First-principles data

Calculations on the reaction Ti(N(CH3)2)2Cl2* + Al* → Ti(N(CH3)2)2Cl* + AlCl* on Al-terminated γ-TiAl(110) with RPBE//rev-vdW-DF2 yield an activation barrier from the separately adsorbed reactants of 0.43 eV.
With rev-vdW-DF2, we obtain for the reaction TiNF3* + H* → TiNF2* + HF* on N/Ti-terminated TiN(100) (remark: this method missed its lab check; freeing the products takes more than this barrier; a reactant or product has no intact minimum) an activation barrier from the separately adsorbed reactants of 1.53 eV.
With optB88-vdW//rev-vdW-DF2, we obtain for SiN(CH₃)₂(ads) + H(ads) → HN(CH₃)₂(ads) + Si(ads) on Si-terminated tetragonal MoSi₂(112) (remark: the same calculation in rev-vdW-DF2 missed its lab check; the saddle is only one stage's, and another may be higher; DFT didn't follow the whole path) an activation barrier from the separately adsorbed reactants of 1.20 eV.
With optB88-vdW//rev-vdW-DF2, we obtain for the reaction CH3C(CH2)N* + O* → CH3C(CH)N* + OH* on W(110) (remark: the same calculation in rev-vdW-DF2 missed its lab check) an activation barrier from the separately adsorbed reactants of 1.29 eV.
With RPBE//rev-vdW-DF2, we obtain for the reaction AlH(CH3)2Cl* + RuCl3* → Ru(CH3)Cl3* + AlH(CH3)Cl* on Al-terminated RuAl(100) (remark: a bond is so stretched that an adsorbate may be little more than its pieces; the barrier may be too low, as DFT didn't follow the whole path; a lower minimum lies just before the saddle) an activation barrier from the separately adsorbed reactants of 0.62 eV.
Calculations on the reaction Ru(C6H6)* + O* → Ru(cyclo[CCHCHCHCHCH])* + OH* on Ru(10-11) with rev-vdW-DF2 (remark: this method missed its lab check) yield an activation barrier from the separately adsorbed reactants of 1.62 eV.
With r²SCAN+rVV10//rev-vdW-DF2, we obtain for the reaction Mo(Cp)* + H* → Mo* + CpH* on Mo(111) (remark: the same calculation in rev-vdW-DF2 missed its lab check; only an estimate, as no saddle converged) an activation barrier from the separately adsorbed reactants of 2.33 eV.
Calculations on the elementary step IrF₆* + Al* → IrF₅* + AlF* on Ir(111) with rev-vdW-DF2 (remark: this method missed its lab check; the barrier may be too low, as DFT didn't follow the whole path) yield an activation barrier from the separately adsorbed reactants of 0.07 eV.
With rev-vdW-DF2, we obtain for the reaction cyclo[CCCH2CH2CHCHCHCH2]* + O* → cyclo[CCCH2CH2CCHCHCH2]* + OH* on Rh(211) (remark: this method missed its lab check) an activation barrier from the separately adsorbed reactants of 1.72 eV.
Calculations on Ta(CH₃CH(CH₂)CH₃)I4* + H* → TaI₄* + CH₃CH(CH₃)CH₃* on the Al-terminated Al₃Ta(110) surface with r²SCAN+rVV10//rev-vdW-DF2 (remark: the same calculation in rev-vdW-DF2 missed its lab check) yield an activation barrier from the separately adsorbed reactants of 0.48 eV.
With optB88-vdW//rev-vdW-DF2, we obtain for CuI* + Si* → Cu* + SiI* on Cu(111) (remark: the same calculation in rev-vdW-DF2 missed its lab check; only an estimate, as no saddle converged; the top lies below the separated reactants or products) an activation barrier from the separately adsorbed reactants of 0.17 eV.
With optB88-vdW//rev-vdW-DF2, we obtain for the reaction TiBr4* + AlCl3* → AlBrCl3* + TiBr3* on Al-terminated Al3Ti(110) (remark: the same calculation in rev-vdW-DF2 missed its lab check; the program warned about an electronic state; close to its periodic image, so may depend on the cell's size) an activation barrier from the separately adsorbed reactants of 1.00 eV.
With r²SCAN+rVV10//rev-vdW-DF2, we obtain for the reaction Co(tmeda)Cl* + Al(CH3)3Cl* → Co(tmeda)(CH3)Cl* + Al(CH3)2Cl* on Al/Co-terminated CoAl(110) (tmeda: tetramethylethylenediamine) (remark: the same calculation in rev-vdW-DF2 missed its lab check; the energy of spin polarization is rev-vdW-DF2's; may be too high, as its change with spin is borrowed; a lower minimum lies just before the saddle; only an estimate, as no saddle converged; the slab's lower magnetic state isn't used) an activation barrier from the separately adsorbed reactants of 0.59 eV.
Calculations on the reaction Ti(CH3)* + H* → Ti* + CH4* on Si-terminated C49-TiSi2(021) (axes a < c < b) with rev-vdW-DF2 (remark: this method missed its lab check; the saddle is only one stage's, and another may be higher; DFT didn't follow the whole path) yield an activation barrier from the separately adsorbed reactants of 0.95 eV.
With RPBE//rev-vdW-DF2, we obtain for the reaction Ta(NH2)I* + H* → Ta(NH2)* + HI* on N-terminated ε-TaN(10-11) (remark: only an estimate, as no saddle converged; the top lies below the separated reactants or products) an activation barrier from the separately adsorbed reactants of 2.53 eV.
Calculations on the MoCl₅* + SiH₃* → MoCl₄* + SiH₃Cl* step on the (110) surface of Mo₃Si with Si termination with optB88-vdW//rev-vdW-DF2 (remark: the same calculation in rev-vdW-DF2 missed its lab check; close to its periodic image, so may depend on the cell's size) yield an activation barrier from the separately adsorbed reactants of 0.82 eV.
Calculations on the TaCl₅* + SiCl₃* → TaCl₄* + SiCl₄* step on the (101̄2) surface of TaSi₂ with Si termination with optB88-vdW//rev-vdW-DF2 (remark: the same calculation in rev-vdW-DF2 missed its lab check; the surface itself rearranges; the barrier may be far too high, as the path may not begin at the reactant's lowest pose; further bonds break past the saddle) yield an activation barrier from the separately adsorbed reactants of 1.51 eV.
Calculations on the surface reaction Al(CH₃)₂* + ScI₃* ⟶ Al(CH₃)₂I* + ScI₂* on the Al/Sc-terminated Al₃Sc(111) slab with rev-vdW-DF2 (remark: this method missed its lab check; the saddle is only one stage's, and another may be higher; the barrier may be too low, as DFT didn't follow the whole path; DFT didn't follow the whole path; the top lies below the separated reactants or products) yield an activation barrier from the separately adsorbed reactants of 0.52 eV.
Calculations on the reaction Ni(dmap)2* + O* → Ni(CH3N(CH3)CH2C(CH3)O)(dmap)* + OH* on Ni(111) (dmap: 1-dimethylamino-2-propoxide) with rev-vdW-DF2 (remark: this method missed its lab check) yield an activation barrier from the separately adsorbed reactants of 1.35 eV.